Crystal & Space group & Case & Theory & Remark & Result \\
\hline
reaction Ni(tmeda)Cl2* + Al* → Ni(tmeda)Cl* + AlCl* on Al-terminated NiAl(100) & - & tmeda: tetramethylethylenediamine & r²SCAN+rVV10//rev-vdW-DF2 & the same calculation in rev-vdW-DF2 missed its lab check; the barrier may be too low, as DFT didn't follow the whole path; the barrier may be far too high, as the path may not begin at the reactant's lowest pose & energy barrier measured from the isolated adsorbed reactants 1.38 eV \\
an O vacancy in amorphous In-Mg-Zn oxide (In:Mg:Zn = 3:1:2) & - & mean over sites & DD-PBE0 & a learned potential made the glass; not checked against measurements & lowest single-hop vacancy migration barrier, charge +2 0.77 eV \\
Ge_2O≡Ge dangling bond near the Ge(001)/Al$_{2}$O$_{3}$ interface & - & 0.3 Å into the Ge from interface 2, the lower (001) face of Ge against Al2O3, total charge 0, reaction: Ge-H → H in one of that atom's back bonds & r²SCAN + transition-state theory with a kT/h prefactor & one path at one site in one model; not checked against measurements & log10 of the ZPE-corrected forward rate constant in s⁻¹ at 125 °C 1.6; log10 of the ZPE-corrected forward rate constant in s⁻¹ at 400 °C 6.4 \\
gaseous Pt(MeCp)HMe2 & - & name: hydridodimethyl(methylcyclopentadienyl)platinum & binary-encounter-Bethe (BEB) theory on G0W0 levels//ωB97X-D3(BJ) & not checked against measurements & Maxwellian electron-impact ionization rate coefficient at T$_{e}$ = 2 eV 1.2e-15 m³/s; Maxwellian electron-impact ionization rate coefficient at T$_{e}$ = 3 eV 8.2e-15 m³/s; Maxwellian electron-impact ionization rate coefficient at T$_{e}$ = 5 eV 4.7e-14 m³/s; Maxwellian electron-impact ionization rate coefficient at T$_{e}$ = 10 eV 2.2e-13 m³/s \\
the gas-phase dissociative ionization e⁻ + IrCp(vtms)(CO) → IrCp(CO) + SiMe3(vinyl)⁺ + 2 e⁻ & - & vtms: vinyltrimethylsilane & PBE0-D3(BJ)//ωB97X-D3(BJ) & not checked against measurements; a ground state's spin is unsure & thermodynamic threshold energy at 0 K 11.71 eV \\
otherwise clean (110)-oriented InP surface & - & reaction C2H5* + H* → C2H6(g) (recombinative desorption) at two bonded surface atoms (In-C2H5 and P-H), 1.47 nm² supercell & ωB97M-V//r²SCAN+rVV10 & r2SCAN+rVV10 missed its lab check on barriers; a higher saddle may lie on the way & ΔE‡ 1.97 eV; reverse barrier from the adsorbed products 2.35 eV \\
wurtzite Al$_{0.67}$Sc$_{0.33}$N alloyed with Zn and Hf at 8.33% and 8.33% of the cation sites, respectively & - & zero stress, single Al$_{24}$Sc$_{16}$Hf$_{4}$Zn$_{4}$N$_{48}$ SQS, homogeneous polarization switching via the nonpolar h-BN-like phase & LDA & not checked against measurements & ΔE$_{sw}$ (switching barrier) 14.4 meV per formula unit; reaction energy of polarization switching, E$_{final}$ − E$_{initial}$, without dopant rearrangement 4.3 meV per formula unit; P$_{s}$ = ΔP/2 along the c axis 80.7 μC cm⁻² \\
α-Ti & - & vacancy-mediated niobium diffusion on the titanium sublattice, path: the lowest for long-range travel within one plane & PBEsol & - & migration barrier 0.38 eV \\
amorphous InGaZnO_x (In/Ga/Zn molar ratio 2/1/2) & - & O vacancy with one H 3.6 Å away (charge 0; as H on metal; the missing O was bonded to 1 In, 1 Ga and 1 Zn; the metals nearest to the vacant site are In at 1.9 Å, In at 2.0 Å, In at 2.1 Å, In at 3.3 Å and In at 3.8 Å) & LAK on r²SCAN geometries & not checked against measurements; a learned potential made the glass; this form is never the stable one in HSE06 & standard deviation of the full EPR spectrum due to In, Ga and H hyperfine splittings 205.3 mT; square root of the second central moment of the full EPR spectrum due to In, Ga and H hyperfine interactions without the nucleus contributing most 76.4 mT; PR_spin (fraction of cell, ≈160 atoms) 0.072 \\
clean Si(001)-2×1, strained by −1.5% in its plane & - & neutral C atom on Si's site, cell area 2.29 nm² & rev-vdW-DF2//r²SCAN+rVV10 & r2SCAN+rVV10 missed its lab check & E(layer 2) − E(layer 9), negative if favorable -0.18 eV \\
intermediate in the aqueous oxidation of the Si-H bond of Si(SiH3)F2-H (a cluster model of silicon) by H2O2 with HF & - & 3 further explicit waters, etchant at 1 mol/L, its parts already together, multistep oxidation; at this point: adduct & B3LYP-D4/C-PCM & - & length of the Si–H bond to the leaving group 1.487 Å; silicon–oxygen distance in the new bond 1.840 Å; angle subtended at the central atom by the added group and the leaving group 82 degrees \\
the aqueous conversion of [TiO(C2H6O2)(H2O)3]²⁺ (distorted octahedral, singlet, ligand bound by 2 alcohol OH, protonated at coordinated alcohol O ×2) to [Ti(C2H5O2)(OH)(H2O)3]²⁺ (octahedral, singlet, ligand bound by 1 alcohol O and 1 alcohol OH, protonated at coordinated alcohol O) & - & balanced by liquid water; ligand, in any protonation state: ethylene glycol & PBE0-D3(BJ)/SMD//B3LYP-D4 with no outer waters & not checked against measurements & standard Gibbs energy change (ΔG°, 25 °C) -4.2 kJ/mol \\
2H-MoSe2 (P63/mmc) with Cl on 1.56% of the Se sites (5.0×10²⁰ cm⁻³) & - & bulk layered crystal, periodic array of neutral dopants, at the undoped r2SCAN+rVV10 lattice, site symmetry 3m, no spin-orbit coupling & r²SCAN on r²SCAN+rVV10 geometries & the same calculation in HSE06 missed its lab check; another form is close in energy, and other methods may prefer it & theoretical shift in band-gap energy when the undoped host is given as many electrons, balanced by a uniform positive background charge -0.002 eV \\
amorphous In-Zn oxide (In:Zn = 2:1) & - & O atom (neighbours In at 2.04 Å (which has 5 O), In at 2.16 Å (5 O), In at 2.17 Å (5 O)), defect-free, quenched sample 7 & r²SCAN ΔSCF & not checked against measurements; a learned potential made the glass & oxygen 1s core-level binding energy minus its mean value in the film without defects -0.11 eV \\
an extra Au atom in amorphous SiO2 & - & charge +1, mean over cells & r2SCAN & a learned potential made the glass & Bader charge of Au at the start of migration 0.58 e; net spin moment at the start of migration 0.0 μB; nearest-neighbor distance of Au in the initial state of migration 2.10 Å; distortion energy of the amorphous matrix in the initial state of migration 0.65 eV \\
rutile SnO2 & P42/mnm & Ga on Sn's site next to In on Sn's site, charge -1, spin 1/2, about Cs symmetry, nucleus: Sn with 6 O at 2.01 to 2.16 Å, 2.16 Å from the atom with the most spin & r²SCAN on HSE06 geometries & the isotropic part lacks core polarization & ¹¹⁹Sn isotropic hyperfine parameter 148 MHz; ¹¹⁹Sn dipolar hyperfine coupling T (A∥ = a$_{iso}$ + 2T) 6.60 MHz \\
Si3N4 on the polar faces of Al0.25Ga0.75N & - & Si atom (bonded to 4 N at 1.71 to 1.81 Å; 1.8 Å from the defect's centre; 4.3 Å into the amorphous Si3N4 from the interface at the N face (000-1) of Al0.25Ga0.75N) at an N dangling bond (backed by two Si) (charge +1; 3.4 Å into the amorphous Si3N4 from the interface at the N face (000-1) of Al0.25Ga0.75N) in a stack & HSE06 ΔSCF & atoms' shifts narrowly missed their lab check; one small model of the interface; the defect has rebonded away from its first site; the frozen core made Si's shifts 12% too large in test molecules & ΔE$_{B}$(Si 2p) referenced to the average line position inside the a-Si$_{3}$N$_{4}$ layer without the defect 0.67 eV \\
MFM capacitor at 0 V (ferroelectric: Pca21 Hf$_{0.5}$Zr$_{0.5}$O$_{2}$ (111), both electrodes: Ir (111)) & - & 6 cation planes thick, ordered alloy, fcc Ir strained to fit the film, abrupt single-domain model, polarization counted from cubic fluorite, with 1 O removed for each outermost cation at its top interface, polarized toward the top interface, at the interface that the polarization points toward & r²SCAN+rVV10 & not checked against measurements & area-normalised count of contacts from film zirconium to electrode iridium 17.7 per nm²; shortest Zr(film)–Ir(electrode) distance 2.52 Å; interatomic distance averaged over Zr(film)···Ir(electrode) contacts 2.93 Å; area-normalised count of contacts from film hafnium to electrode iridium 22.1 per nm²; shortest Hf(film)–Ir(electrode) distance 2.60 Å; interatomic distance averaged over Hf(film)···Ir(electrode) contacts 3.17 Å \\
sapphire (Al$_{2}$O$_{3}$) & - & substitutional zirconium impurity at the aluminum site, electrically neutral, paramagnetic with 1 unpaired e⁻ & PBEsol & sensitive to a small gap between the defect's levels & bond-stretching force constant k between Zr and its nearest O neighbor 16.2 eV/Å²; k$_{stretch}$(Zr–O) for the 2nd closest O atom to Zr 13.5 eV/Å²; Zr–O bond-stretching force constant k (3rd closest O atom) 12.3 eV/Å²; spring constant along the line from zirconium to the 4th closest oxygen atom 7.0 eV/Å²; spring constant along the line from zirconium to the 5th closest oxygen atom 4.1 eV/Å²; spring constant along the line from zirconium to the 6th closest oxygen atom 6.1 eV/Å² \\
diamond-cubic Ge & Fd-3m & Y on Ge's site, at the measured lattice, charge 0, spin 1/2, about C3v symmetry & PBEsol on HSE06 geometries & this charge is never the stable one; probably depends on the cell's size; sensitive to the k-mesh & summed spin population Σρ(Ge) 0.98 electrons; summed spin population Σρ(Y) 0.01 electrons \\
Ti(N(CH3)2)2Cl2 adsorbed on Al-terminated γ-TiAl(110) precovered with 7.3 CH3 per nm² & - & supercell area of 1.37 nm² & rev-vdW-DF2 & the surface itself rearranges; the layer rearranges into a lower form than its reference; an adsorbed state may be short-lived & Bader charge on the adsorbate (net) -0.02 e; work function change upon adsorption, ΔΦ 0.30 eV; highest harmonic vibrational frequency of the adsorbate 3026 cm⁻¹ \\
(001)-oriented polar orthorhombic ZrO$_{2}$ (space group Pca2_1) between short-circuited titanium-terminated TiN(111) electrodes & - & 8 cation planes thick, rock-salt TiN strained to fit the film, abrupt single-domain model, polarization counted from cubic fluorite, with 1/2 F added for each outermost cation at its top interface & spin-polarized r²SCAN+rVV10 on geometries relaxed without spin & not checked against measurements & [E(P↑) − E(P↓)]/A -0.17 J m-2 \\
aqueous [Ru(C2H4NO2)3] & - & octahedral, doublet, ligand bound by 3 amine N and 3 carboxyl O; ligand, in any protonation state: glycinate & B3LYP-D4/C-PCM with no outer waters & - & largest harmonic vibrational wave number ν̃ 3535 cm⁻¹ \\
Ta_3/ML-MoSe$_{2}$ (ML = monolayer) & - & prior to any reaction with the substrate & PBEsol & the same calculation in r2SCAN+rVV10 missed its lab check; rests on an intact structure that is metastable against reacting with the surface & flat-lying to heaped or upright conversion energy 1.26 eV \\
amorphous indium-zinc oxide (1:2 In:Zn) & - & Zn atom (bonded to 4 O; 3.31 Å from the defect) at an O vacancy (charge +2; the missing O was bonded to 2 In and 2 Zn; nearest metals Zn at 1.7 Å, In at 2.2 Å, In at 2.3 Å, Zn at 2.9 Å and Zn at 3.2 Å) & r2SCAN & not checked against measurements; a learned potential made the glass; without the cell's charged background, about 0.2 eV higher per unit of positive charge; with the core hole its sign may differ & Zn 1s XPS binding energy shift (initial-state approximation) referenced to the mean of all Zn sites in the defect-free film 0.07 eV; Zn 1s BE shift (initial state only, same atom, defective minus pristine) -0.01 eV \\
GaP & F-43m, No. 216 & pure shear stress on the (111) plane in the [11-2] direction & r2SCAN & - & Ga-P bond length (most elongated bond of this type) under a shear strain of 17.5% 2.387 Å; Ga-P bond length (most elongated bond of this type) under a shear strain of 21% 2.397 Å; Ga-P bond length (most elongated bond of this type) under a shear strain of 24.5% 2.408 Å; Ga-P bond length (most elongated bond of this type) under a shear strain of 28% 2.419 Å; Ga-P bond length (most elongated bond of this type) under a shear strain of 31.5% 2.429 Å; Ga-P bond length (most elongated bond of this type) under a shear strain of 35% 2.439 Å \\
rock salt AlN with P on 2.08% of the anion sites & - & no external stress, supercell composition Al$_{48}$PN$_{47}$ & r²SCAN+rVV10 & not checked against measurements & unit-cell dimension a 4.061 Å \\
Zn$_{2}$SnO$_{4}$ (P$_{4122}$), with 12.5% of Zn replaced by Ga (3.1 × 10^21 cm^-3) & - & ordered neutral dopants, site CN = 6 (O neighbors), undoped-host lattice (r2SCAN), site sym. 2, w/o SOC & HSE06 on r²SCAN geometries & not checked against measurements; another form is close in energy, and other methods may prefer it & band velocity at E$_{F}$ normalised to the undoped value after correction for band folding by the dopant array 1.04; Fermi-surface spectral weight of the unfolded band 98 %; fraction of the band's weight on gallium at the Fermi surface 3.0 %; projection of the pristine host band onto the atom the dopant replaces, at the Fermi surface 1.8 % \\
amorphous InGaZnO_x (In/Ga/Zn molar ratio 1/1/2) & - & In atom (with a share of the trapped electrons; neighbours O at 2.15, 2.15, 2.22 and 2.31 Å; H at 2.37 Å; nearest metal Ga at 2.74 Å; 2.03 Å from the defect) at an O vacancy holding one H (charge -1; as H on metal; the missing O was bonded to 1 In, 1 Ga and 2 Zn; nearest metals In at 2.0 Å, Zn at 2.0 Å, Zn at 2.1 Å, Ga at 2.2 Å and Zn at 3.4 Å) & LAK on r²SCAN geometries & such values missed their lab check, which had only other elements; a learned potential made the glass; metals trap two of the electrons, and in HSE06 such forms are almost never as stable as charge +1 & C_Q(¹¹⁵In) -237 MHz; η (EFG) 0.18 \\
bare Ag(111) & - & ordered monolayer of the phosphonic acid C12H27O3P (R-PO(OH)2 → RPO3* + H2, R = dodecyl), 4.63 molecules per nm², 1 per cell & BEEF-vdW on rev-vdW-DF2 geometries & not checked against measurements & SAM formation energy per molecule vs the unfunctionalized surface and gas-phase precursor (negative if exothermic) 0.11 eV; bare-surface work function Φ$_{0}$ 4.65 eV \\
bixbyite In2O3 & Ia-3 & N on O's site next to a vacancy of In, on the In site with 6 O neighbours at a mean 2.19 Å, net spin 0 μB at charge +2 and 1 μB at charge +1 & DD-r²SCAN + one-dimensional multiphonon theory with HSE06 coupling & it has rearranged away from the named sites; one charge is never the lowest (negative U); from an extrapolated curve; other routes probably dominate; such values missed their lab check badly, and real capture can be far faster & direct multiphonon electron capture cross-section at 300 K, charge state +2 1.1e-15 cm² \\
near-interfacial V_O center in the Al$_{2}$O$_{3}$ (amorphous)/β-Ga$_{2}$O$_{3}$(-201) stack & - & 3.3 Å into the β-Ga2O3 from interface 1, at a site bonded to 3 Ga, Fermi level at the VBM of β-Ga2O3, against O2 molecules & r2SCAN & one site in one model; not checked against measurements & ΔH$_{f}$ (q = +2) 0.66 eV; ΔH$_{f}$ (q = +1) 2.93 eV; ΔH$_{f}$ (q = 0) 4.92 eV \\